Simulation summary

When a C atom (in C11H24N3Zr; bonded to H and 2 C; one of 4 alike) of reacted ZrCp(NMe2)3 (turned into C11H24N3Zr (with H from the slab, on Hf and O)) on hydroxylated monoclinic HfO₂ (001) facet with 7.6 μ-OH groups per nm² (0.95 nm⁻² coverage) is calculated with r2SCAN ΔSCF on r2SCAN+rVV10 geometries (remark: its lab check passed, but had no case like this; other products may be lower), the C 1s core ionization energy (relative to the vacuum level of the surface with no adsorbate, calibrated using one experimental peak) is 288.58 eV.

When Pd_Ti in rutile TiO₂ (P4₂/mnm) (net magnetization 0 μB (q = 0), 1 μB (q = -1)) is calculated with r2SCAN (remark: depends on the cell's size; this method missed its lab check), the acceptor ionization energy (1−/0) is 1.28 eV and the Ec − ε(1−/0) is 0.94 eV.

We ran r2SCAN molecular dynamics on the Mo PKA in MoS₂ (2H polytype, 6-fold S-coordinated, 150-atom supercell at 0 K, r2SCAN+rVV10 lattice constants, recoil along [-0.32 1 -0.68 -0.47], 16° from the nearest bond direction, impact parameter 0.7 Å to the S atom 2.3 Å ahead, single trajectory at a 22.6 eV recoil) and found that its displacement of the primary knock-on atom from its lattice site at 69.69 fs is 2.58 angstrom, its displacement of the primary knock-on atom from its lattice site at 100.7 fs is 3.18 angstrom, its displacement of the primary knock-on atom from its lattice site at 154.67 fs is 3.85 angstrom, its displacement of the primary knock-on atom from its lattice site at 228.66 fs is 3.85 angstrom, its displacement of the primary knock-on atom from its lattice site at 339.07 fs is 3.01 angstrom and its displacement of the primary knock-on atom from its lattice site at 513.51 fs is 1.79 angstrom.

When an O atom (bonded to 4 Hf at 2.14 to 2.25 Å; 3.6 Å from the defect's centre; 4.2 Å into the monoclinic HfO2(010) from the electrode's outer plane) at F on O's site (2.4 Å into the monoclinic HfO2(010) from the electrode's outer plane) in a stack of Pt(111)/monoclinic HfO₂(010)/Pt(111) stack is calculated with r2SCAN ΔSCF (remark: atoms' shifts narrowly missed their lab check; one small model of the interface; the shift's zero is unsure by a few tenths of an eV), the O 1s binding energy minus its mean over atoms 3 to 5.5 Å from the metal in monoclinic HfO₂(010) without the defect is 0.15 eV.

When the reaction H2O(g) + C2H5* → OH* + C2H6(g) (exchange with a surface group; the molecule's H atom bonds to the surface group's C atom, and the rest of the molecule stays on the surface) at a surface In atom on InN(0001) with co-adsorbed H on surrounding sites (0.75 ML H coverage, H on an adjacent In, 1.30 nm² surface cell) is calculated with ωB97M-V//r2SCAN+rVV10 (remark: not checked against measurements), the E_ads of the unreacted molecule (negative = bound) is -1.18 eV, the energy of reaction between isolated reactants and isolated products is -0.79 eV, the product-complex energy relative to the separated reactants (products adsorbed, not yet desorbed) is -1.15 eV and the E_des of the gaseous product is 0.36 eV.

We ran transition-state theory on r2SCAN on r2SCAN+rVV10 geometries on one N2 molecule in non-crystalline CaMgSi₂O₆ (remark: not checked against measurements; a learned potential made the glass; uncertain by an order of magnitude or more; a real film may be far more permeable; in some cells a lower path may be missing) and found that its log10 P (P in mol m⁻¹ s⁻¹ Pa⁻¹, dilute gas, 25 °C, median of 5 cells) is -53.9, its log10 P (P in mol m⁻¹ s⁻¹ Pa⁻¹, dilute gas, 200 °C, median of 5 cells) is -39.6, its log10 P (P in mol m⁻¹ s⁻¹ Pa⁻¹, dilute gas, 400 °C, median of 5 cells) is -32.3 and its log10 P (P in mol m⁻¹ s⁻¹ Pa⁻¹, dilute gas, 900 °C, median of 5 cells) is -24.9.

When a Zn atom (bonded to 5 O at 2.01 to 2.40 Å) in a-In–Ga–Zn–O with cation ratio In:Ga:Zn = 2:1:2 (defect-free, melt-quenched sample 5) is calculated with r2SCAN (remark: such values missed their lab check; a learned potential made the glass), the C_Q (e²qQ/h) of ⁶⁷Zn is 16.9 MHz and the electric field gradient asymmetry parameter is 0.83.

We ran r2SCAN on an O atom (bonded to 3 Ga; 3.06 Å from the defect) at an O vacancy (charge 0; the missing O was bonded to 3 Ga; nearest metals Ga at 1.5 Å, Ga at 1.6 Å, Ga at 2.1 Å, Ga at 3.2 Å and Ga at 3.4 Å) in amorphous Ga₂O₃ (a-Ga₂O₃) (remark: such values missed their lab check; a learned potential made the glass) and found that its ¹⁷O quadrupolar coupling constant C_Q is 5.91 MHz and its electric field gradient asymmetry parameter is 0.36.

We ran TASK on r2SCAN geometries on BAs (space group F-43m) doped with 5.7×10²⁰ cm⁻³ S occupying 1.56% of the As sublattice (neutral dopants arranged periodically, fixed undoped r2SCAN cell, without spin-orbit interaction) (remark: not checked against measurements) and found that its free-electron-to-donor ratio n/ND is 1.

When the Ti_Al–Hᵢ center in 2H-AlN (total spin moment of 1 μB in the +1 charge state and 0 μB in the 0 charge state, with a metastable structure in the 0 charge state) is calculated with r2SCAN (remark: one charge is never the lowest (negative U); a lower electronic state was found; such values missed their lab check), the Franck–Condon shift dFC in charge state +1, from the geometry of charge state 0 is 0.98 eV, the mean number of phonons emitted (Huang–Rhys factor) on relaxing in charge state +1 from the charge 0 geometry is 21, the effective vibrational energy ħΩ of the charge +1 state along the +1/0 configuration coordinate is 41 meV, the Franck–Condon shift dFC in charge state 0, from the geometry of charge state +1 is 0.79 eV, the mean number of phonons emitted (Huang–Rhys factor) on relaxing in charge state 0 from the charge +1 geometry is 15 and the effective vibrational energy ħΩ of the charge 0 state along the +1/0 configuration coordinate is 46 meV.

We ran r2SCAN+rVV10 on the band of the Si-O stretch of OH bonded to Hf and Si (mixed with the torsion of OH bonded to Si; 2 modes per cell) at the reacting site before the step Hf-O-H* + SiH3(NiPr2) → Hf-O-SiH3* + HNiPr2 (earlier: HfCl4 binds at O-H and loses Cl as HCl, then H2O replaces the grafted group's Cl with OH, releasing HCl (three times)) on α-cristobalite SiO2(101) with 4.9 single silanols per nm² (1.6 nm² cell) and found that its bond length averaged over the stretching bonds is 1.668 angstrom, its longitudinal Cartesian force constant between the bonded atoms is 19.9 eV/Å² and its proportion of the band due to the named motion is 48 %.

When the decomposition Si(CH₃)₂(N(C(CH₃)(NCH₃))(CH₃))(a) → Me-amd(a) + Si(CH₃)₂(a) on Co (0001) (Me-amd: N,N'-dimethylacetamidinate) is calculated with r2SCAN+rVV10//rev-vdW-DF2 (remark: not checked against measurements), the energy of reaction with all species adsorbed separately is 0.04 eV.